Simulation summary

We ran r²SCAN on MgB in R-3m and found that its unscreened plasma frequency ω_p from the r²SCAN functional is 5.79 eV, its line resistivity at 8 nm linewidth and 300 K (square cross-section, r2SCAN) is 18.9 micro-ohm cm, its Ziman resistivity ρ_e-ph at T = 77 K (r²SCAN) is 0.26 micro-ohm cm, its electron transport lifetime τ_tr at 300 K (Drude model, r2SCAN) is 25.2 fs, its r2SCAN phonon-limited TCR at 300 K is 0.559 % per K and its ρ_max/ρ_min over crystal directions in r2SCAN is 1.66. When Tm2CoIn8 in P4/mmm is calculated with GGA-PBEsol (remark: 4f moments left out), the magnetization M is 0.00 μ_B/atom.